ωB97M-V//ωB97X-D3(BJ) gives the gas-phase reaction MoCl5 + cyclo[NHSiH2NHSiH2] → Mo(cyclo[NSiH2NHSiH2])Cl4 + HCl (second reactant: a molecular model of a silazane ring of two Si; surface modeled: silicon nitride) (remark: not checked against measurements; a structure keeps a stray imaginary mode) a molar reaction enthalpy ΔrH at T = 298 K of -55.8 kJ/mol, a reaction Gibbs free energy (T = 100 °C, p = 1 bar) of -44.6 kJ/mol, a reaction Gibbs free energy (T = 200 °C, p = 1 bar) of -41.0 kJ/mol, a reaction Gibbs free energy (T = 300 °C, p = 1 bar) of -37.4 kJ/mol and a reaction Gibbs free energy (T = 400 °C, p = 1 bar) of -33.8 kJ/mol.

CCSD(T)//ωB97X-D3(BJ) predicts that the gas-phase oxidative addition MoI4 + HCl → MoHClI4 (remark: the same calculation in ωB97M-V missed its lab check on transition metals' reaction enthalpies) has a molar reaction enthalpy ΔrH at T = 298 K of 85.6 kJ/mol.

PW6B95-D3(BJ)//ωB97X-D3(BJ) predicts that the gas-phase protolysis Ru(C2H5)Cp(CO)2 + HCOOH → Ru(HCOO)Cp(CO)2 + C2H6 (remark: the same calculation in ωB97M-V missed its lab check on transition metals' reaction enthalpies) has a molar reaction enthalpy ΔrH at T = 298 K of -57.0 kJ/mol.

r2SCAN-D4//ωB97X-D3(BJ) gives the metathesis reaction WCl5 + SiH2Cl2 → WHCl4 + SiHCl3 in the gas phase (remark: not checked against measurements; strong spin-orbit coupling is left out) a molar reaction enthalpy ΔrH at T = 298 K of -3.0 kJ/mol.

ωB97M-V//PBE0-D3(BJ) predicts that the gas-phase reaction Hf(CH3)2Cp2 → Hf(CH3)2Cp + Cp (remark: not checked against measurements) has an enthalpy change for the reaction at 298 K of 441.7 kJ/mol.

PW6B95-D3(BJ)//ωB97X-D3(BJ) (ωB97X-V for some structures) predicts that the gas-phase ligand exchange Ru(Me-amd)2(CO)2 + SiH2Cl2 → Ru(Me-amd)Cl(CO)2 + SiH2ClN(C(CH3)(NCH3))(CH3) (Me-amd: N,N'-dimethylacetamidinate) (remark: not checked against measurements) has a molar reaction enthalpy ΔrH at T = 298 K of 35.2 kJ/mol.

ωB97M-V//PBE0-D3(BJ) gives the gas-phase reaction SiH2I2 + H2O → SiH2I(OH) + HI a ΔH(298 K) of reaction of -20.5 kJ/mol, a reaction free energy at 298 K and 1 bar of -23 kJ/mol, a reaction free energy at 500 K and 1 bar of -25 kJ/mol and a reaction free energy at 700 K and 1 bar of -28 kJ/mol.

PBE0-D3(BJ) predicts that the gas-phase reaction Nb(OMe)5 → NbH(OMe)4 + HCHO (remark: not checked against measurements) has a ΔH(298 K) of reaction of 211.8 kJ/mol and a ΔS of reaction at T = 298 K and p = 1 bar of 157 J/(mol K).

PW6B95-D3(BJ)//ωB97X-D3(BJ) gives the gas-phase silylation Pt(CH3)3Cp + SiH4 → Pt(SiH3)(CH3)3 + CpH (remark: not checked against measurements; a species has a lower, rearranged form) a molar reaction enthalpy ΔrH at T = 298 K of 74.1 kJ/mol.

PBE0-D3(BJ)//ωB97X-D3(BJ) predicts that the silylation channel of the gas-phase SiHCl3 + SiH4 reaction leading to SiH3SiHCl2 + HCl (remark: not checked against measurements) has a molar reaction enthalpy ΔrH at T = 298 K of 85.9 kJ/mol.

ωB97M-V//ωB97X-D3(BJ) predicts that the gas-phase protolysis BBr3 + HCl → BBr2Cl + HBr has a molar reaction enthalpy ΔrH at T = 298 K of -12.1 kJ/mol, a reaction Gibbs free energy (T = 100 °C, p = 1 bar) of -15.7 kJ/mol, a reaction Gibbs free energy (T = 200 °C, p = 1 bar) of -16.7 kJ/mol, a reaction Gibbs free energy (T = 300 °C, p = 1 bar) of -17.7 kJ/mol and a reaction Gibbs free energy (T = 400 °C, p = 1 bar) of -18.7 kJ/mol.

ωB97M-V//PBE0-D3(BJ) gives the gas-phase reaction AlH(CH3)Br → Al(CH3)Br + H (remark: not checked against measurements) an enthalpy change for the reaction at 298 K of 354.7 kJ/mol.

ωB97M-V//PBE0-D3(BJ) gives the gas-phase reaction AlBr → Al + Br (remark: not checked against measurements) an enthalpy change for the reaction at 298 K of 439.8 kJ/mol.

r2SCAN+rVV10//PBE0-D3(BJ) gives the gas-phase reaction Zn(C2H5)(acac) → Zn(C2H5) + acac (acac: acetylacetonate) (remark: not checked against measurements) an enthalpy change for the reaction at 298 K of 397.2 kJ/mol.

r2SCAN-D4//PBE0-D3(BJ) predicts that the gas-phase reaction PtCp2 + H2O → PtCp(OH) + CpH (remark: not checked against measurements) has a ΔH(298 K) of reaction of 99.5 kJ/mol.

ωB97M(2)//PBE0-D3(BJ) gives the gas-phase reaction EtCpH → cyclo[C(CH2)CH2CHCHCH] + CH3 (EtCpH: 1-ethylcyclopentadiene) an enthalpy change for the reaction at 298 K of 299.3 kJ/mol.